First-principles data

Formula  Space group  Functional  Result
LaSb3  Pm-3m, no. 221  r2SCAN+rVV10  nearest-neighbour bond length d(La–Sb) 3.40 angstrom
In2Te3  C2/m  r2SCAN+rVV10  mean net atomic charge of In from Bader analysis 0.90 e; mean net atomic charge of Te from Bader analysis -0.60 e